First-principles data

- HfZr2O6 in C2, +2.4% uniaxial strain along [100]: PBEsol energy relative to the unstrained cell 1.610 meV/atom, uniaxial stress, positive in tension 0.994 GPa
- Ag3Bi2SbSe6 in P-3m1, +2.4% shear strain between [1-100] and [0001]: PET-MAD-S 1.6 (machine-learned potential) energy relative to the unstrained cell 0.776 meV/atom, shear stress 0.435 GPa
- ordered Hf0.25Zr0.25Ti0.5N in Pmmm, -2.4% (100) biaxial strain: SevenNet-l3i5 (machine-learned potential) energy relative to the unstrained cell 19.97 meV/atom, mean in-plane stress, positive in tension -12.55 GPa
- Ba2SnTiO6 in Fm-3m, +1% biaxial strain in the (001) plane: PET-OMat-S+D3(BJ) (machine-learned potential) energy relative to the unstrained cell 2.367 meV/atom, mean in-plane stress, positive in tension 2.769 GPa
- hcp zirconium, -2.4% (0001) biaxial strain: PBEsol (remark: doubtful) energy relative to the unstrained cell 11.32 meV/atom
- hcp platinum in P63/mmc, +1.5% (0001) biaxial strain: MACE-MPA-0 (machine-learned potential) energy relative to the unstrained cell 7.090 meV/atom, mean in-plane stress, positive in tension 4.511 GPa
- tetragonal barium iron arsenide, -0.75% (110) biaxial strain: MACE-MPA-0 (machine-learned potential) energy relative to the unstrained cell 1.013 meV/atom, mean in-plane stress, positive in tension -1.109 GPa
- Li4ZrTiSi2O10 in P4mm, -2.4% biaxial strain in the (001) plane: rigid-ion Morse (force field) (remark: doubtful: it relaxed to a cell whose proportions differ from the given one's by over 8%) energy relative to the unstrained cell 13.32 meV/atom, mean in-plane stress, positive in tension -8.834 GPa
- Ti2Nb3CrN6 in P3m1, +1% [11-20] uniaxial strain: PET-OMat-S (machine-learned potential) energy relative to the unstrained cell 0.845 meV/atom, uniaxial stress, positive in tension 2.625 GPa
- Zr3Ge3N8 in R3, -2% biaxial strain in the (0001) plane: r2SCAN energy relative to the unstrained cell 8.094 meV/atom, mean in-plane stress, positive in tension -5.138 GPa
- 3C-carborundum, (110) plane strained biaxially by +2.25%, remaining dimensions unchanged: PET-OMAD-S (machine-learned potential) energy relative to the unstrained cell 17.34 meV/atom, mean in-plane stress, positive in tension 11.44 GPa
- Fe2PtNi9 in Cmmm, +1.6% [100] uniaxial strain: PET-OMat-S (machine-learned potential) energy relative to the unstrained cell 2.048 meV/atom, uniaxial stress, positive in tension 3.484 GPa
- LiSrGaP2 in I-4m2, +2% axial strain along [110] at fixed cross-section: SevenNet-l3i5 (machine-learned potential) energy relative to the unstrained cell 1.958 meV/atom, uniaxial stress, positive in tension 1.512 GPa
- ordered PbZr0.5Ti0.5O3 in Amm2, -2% [010] uniaxial strain: PET-OMat-S (machine-learned potential) energy relative to the unstrained cell 2.046 meV/atom, uniaxial stress, positive in tension -2.020 GPa
- ordered HgTe0.75Se0.25 in P-43m, +1.6% [110] uniaxial strain: Stillinger-Weber (force field) energy relative to the unstrained cell 1.089 meV/atom, uniaxial stress, positive in tension 0.656 GPa
- RuIn3 in P42/mnm, +1.5% [001] uniaxial strain: PBEsol energy relative to the unstrained cell 1.202 meV/atom, uniaxial stress, positive in tension 1.189 GPa
- MoFeCo2P2 in P-62m, +3% uniaxial strain along [0001]: r2SCAN (remark: doubtful) energy relative to the unstrained cell 8.027 meV/atom, uniaxial stress, positive in tension 7.234 GPa
- HfZrN2 in C2/m, -3% uniaxial strain along [001]: PET-MAD-S 1.6 (machine-learned potential) energy relative to the unstrained cell 14.65 meV/atom, uniaxial stress, positive in tension -13.52 GPa
- plumbous chloride (PbCl2) in Fm-3m, -3% [110] uniaxial strain: PBE energy relative to the unstrained cell 2.004 meV/atom, uniaxial stress, positive in tension -0.687 GPa
- hedenbergite (CaFeSi2O6), -2.25% axial strain along [001] at fixed cross-section: PET-OMat-S (machine-learned potential) energy relative to the unstrained cell 3.591 meV/atom, uniaxial stress, positive in tension -4.399 GPa
- Ti2NbCo2Al3 in Pmm2, -3.6% axial strain along [100] at fixed cross-section: PET-OMat-S (machine-learned potential) energy relative to the unstrained cell 11.68 meV/atom, uniaxial stress, positive in tension -7.218 GPa
- Mn5Si3-type pentaniobium trisilicide, -2% (11-20) biaxial strain: PBEsol energy relative to the unstrained cell 15.19 meV/atom, mean in-plane stress, positive in tension -7.589 GPa
- InGa2P3 in Cm, +2.25% axial strain along [100] at fixed cross-section: GFN1-xTB (tight binding) energy relative to the unstrained cell 4.475 meV/atom, uniaxial stress, positive in tension 2.667 GPa
- Ag5PS4I2 in Amm2, +1% (001) biaxial strain: r2SCAN+D3(BJ) energy relative to the unstrained cell 0.688 meV/atom, mean in-plane stress, positive in tension 0.472 GPa
- GeC5Si2 in Cm, +2% axial strain along [100] at fixed cross-section: PBE energy relative to the unstrained cell 6.678 meV/atom, uniaxial stress, positive in tension 11.04 GPa
- GaAl2PAs2 in I-4m2, +3% biaxial strain in the (001) plane, other dimensions held: GFN1-xTB (tight binding) energy relative to the unstrained cell 16.21 meV/atom, mean in-plane stress, positive in tension 3.612 GPa
- ordered Sc0.5In0.5N in P4/mmm, +1% [110] uniaxial strain: r2SCAN energy relative to the unstrained cell 0.878 meV/atom, uniaxial stress, positive in tension 2.511 GPa
- TiTaCoAl3 in Amm2, +2.25% (010) biaxial strain: PET-OMat-S (machine-learned potential) energy relative to the unstrained cell 7.526 meV/atom, mean in-plane stress, positive in tension 3.587 GPa
- Pb3S2Te in I4/mmm, -1% [001] uniaxial strain: PET-OMat-S (machine-learned potential) energy relative to the unstrained cell 1.063 meV/atom, uniaxial stress, positive in tension -1.138 GPa
- Ta2MoCo9 in R3m, (0001) plane strained biaxially by +1.6%, remaining dimensions unchanged: PBEsol (remark: doubtful) energy relative to the unstrained cell 11.43 meV/atom
- PdAuAg6 in P4/mmm, -1% uniaxial strain along [001]: EAM (force field) energy relative to the unstrained cell 0.282 meV/atom, uniaxial stress, positive in tension -0.544 GPa
- Ti2CS2 in I4/mmm, -0.5% (001) biaxial strain: optB88-vdW energy relative to the unstrained cell 0.802 meV/atom, mean in-plane stress, positive in tension -1.686 GPa